titanium dioxide (TiO₂) (P4₂/mnm, #136), rutile-type, [001] uniaxial tension, all other stress components relaxed
functional: r²SCAN
remark: not checked against measurements; approximate; only a few wavevectors were tested
true stress at the first instability (by a soft phonon): 3.24 GPa
engineering tensile strain at the first instability: 0.83 %

niobium (Nb) (Im3̄m, #229), (110)[11̄0] shear loading, all other σij = 0
functional: r²SCAN
remark: not checked against measurements; approximate; only a few wavevectors were tested
true stress at the first instability (an elastic one): 2.66 GPa
engineering shear strain at the first instability: 5.3 %